{"formula": "amorphous 44.6Al2O3·20.7B2O3·26.4SiO2·8.3SrO", "xc": "r2SCAN", "remark": "a learned potential made the glass", "zero-frequency dielectric constant": 6.86}
{"formula": "non-crystalline tin aluminum indium zinc oxide (Sn0.41Al0.26In0.18Zn0.15O1.63)", "xc": "r2SCAN", "remark": "a learned potential made the glass", "zero-frequency dielectric constant": 13.8}
{"formula": "non-crystalline Te-Ge-In (22 at.% Ge and 16 at.% In, balance Te)", "xc": "r2SCAN", "remark": "a learned potential made the glass", "zero-frequency dielectric constant": 26.1}
{"formula": "non-crystalline tantalum niobium titanium oxide (Ta0.4Nb0.3Ti0.3O2.35)", "xc": "r2SCAN", "remark": "a learned potential made the glass", "zero-frequency dielectric constant": 22.4}
{"formula": "amorphous Zn40Sn31In18Al11 oxide", "xc": "r2SCAN", "remark": "a learned potential made the glass", "zero-frequency dielectric constant": 14.0}
{"formula": "non-crystalline hafnium aluminum oxide (Hf0.67Al0.33O1.835)", "xc": "r2SCAN", "remark": "a learned potential made the glass", "zero-frequency dielectric constant": 15.5}
{"formula": "non-crystalline tantalum aluminum hafnium oxide (Ta0.57Al0.22Hf0.21O2.175)", "xc": "r2SCAN", "remark": "a learned potential made the glass", "zero-frequency dielectric constant": 16.8}
{"formula": "non-crystalline Mg-doped ZnO (24 cation % Mg)", "xc": "r2SCAN", "remark": "a learned potential made the glass", "zero-frequency dielectric constant": 11.5}